Simulation summary

Formula & Symmetry & Theory & Remark & Formation energy referenced to the Pnma phases of ZrO2 and ZrS2 [meV/atom] \\
\hline
Zr2SO3 & Pmn21, no. 31 & r2SCAN+D3(BJ)-ATM & doubtful: the cell and its end members may not have kept one structure & 143.8 \\
Zr4S5O3 & Pm, no. 6 & r2SCAN+D3(BJ)-ATM & doubtful: the cell and its end members may not have kept one structure & 101.3 \\